Simulation summary

| crystal | space group | case | method | result | experimental value |
|---|---|---|---|---|---|
| orthorhombic tritantalum pentanitride | - | interstitial S | r2SCAN, against HSE06's band edges | donor CTL below the CB minimum 1.05 eV | - |
| AcVO4 | No. 141 | - | r2SCAN+U | compression modulus 106 GPa | - |
| Ga2Al2C3 | R-3m | - | HSE06 | calculated band gap Eg 1.1 eV | - |
| hexagonal gallium mononitride | - | substitutional Ti on the Ga site | the study of a defect in HSE06 (with r2SCAN's lattice and size correction) | donor level below the CBM (HSE06) 0.21 eV; HSE06 depth of the defect's deepest level from the nearer band edge 0.21 eV | - |
| ZnInAsTe | No. 160 | - | G₀W₀@r2SCAN (with r2SCAN's spin-orbit coupling added) | calculated min. direct gap (G0W0, incl. SOC) 0.94 eV; calculated G₀W₀+SOC gap difference Eg(direct) − Eg(fundamental) 0.00 eV | - |
| Ni3Fe2(SeO3)6·2H2O | No. 2 | - | r2SCAN+U+rVV10 | exfoliation energy 38.7 meV Å⁻² | - |
| InTa2Se4 | No. 44 | - | r2SCAN+rVV10 | elongation ratio of the Wulff shape 1.08; particle flatness (Wulff model) 3.68; Wulff area fraction of the main facet family 64 %; area-averaged γ of the equilibrium crystal shape (ECS) 0.40 J/m²; nanoparticle formation energy (size 5 nm) -0.722 eV per atom; sphericity of the Wulff shape 0.69 | - |
| V4Ga2N(001) | No. 141 | - | r2SCAN+rVV10 | surface energy σ 2.0 J/m² | - |
| Ti6GaSi | No. 187 | - | r²SCAN | mean atomic volume 16 Å³/atom | - |
| Ta2Pt3S8 | Pbam | neutral S vacancy, S-rich | r²SCAN | defect formation enthalpy ΔHf 2.3 eV | - |
| Zr2CuSi2(311) | No. 12 | - | r²SCAN | E_vac − EF 3.9 eV | - |
| Lu3Si4(112) | No. 71 | - | r²SCAN | surface energy σ 1.1 J/m² | - |
| delafossite silver indium oxide | No. 166 | - | HSE06 | calculated band gap Eg 1.6 eV | band gap = 1.9 eV (α, delafossite) |
| Fe14GaGe | No. 123 | - | r²SCAN | mean atomic volume 12 Å³/atom | - |
| Li14MgAu | No. 38 | - | r2SCAN+rVV10 | D_calc 1.73 g/cm³; energy above the convex hull of competing phases 25 meV atom⁻¹; energy of cohesion 1.85 eV per atom; total density of states (TDOS) at EF 0.39 per eV per atom | - |
| ZnInGaS4 | No. 82 | - | HSE06 | calculated lowest direct bandgap 3.09 eV | - |
| LuYO3(21-30) | No. 194 | - | r²SCAN | surface energy σ 1.4 J/m² | - |
| Li2Sr2Nb3O10 | I4/mmm | - | r²SCAN | E_form -3.0 eV per atom | - |
| BaCu2Ge | No. 59 | - | r²SCAN | modulus of elasticity in shear 23 GPa; modulus of elasticity 60 GPa | - |
| Ba(BF4)(PF6) | No. 189 | - | HSE06 | calculated band gap Eg 10.0 eV | - |
| La12Ni6O25 | No. 21 | - | r²SCAN | E_form -2.9 eV per atom | - |
| Ga24Si5CO48 | No. 10 | - | r2SCANh | calculated band gap Eg 3.5 eV | - |
| Mg2Ru5B4(210) | No. 55 | - | r²SCAN | surface energy σ 2.3 J/m² | - |
| TiSe3 (titanium triselenide) | No. 11 | (102) face | r2SCAN+D4 | surface energy σ 0.2 J/m² | - |